{"compound": "Co₈NbTi₃", "space_group": "R3m", "method": "SevenNet-l3i5 (machine-learned potential)", "shear modulus (Hill average) [GPa]": 62.97, "Young's modulus (Hill average) [GPa]": 169.6, "elastic constant C11 [GPa]": 275.1, "elastic constant C12 [GPa]": 139.4, "elastic constant C13 [GPa]": 134.0, "elastic constant C33 [GPa]": 292.4}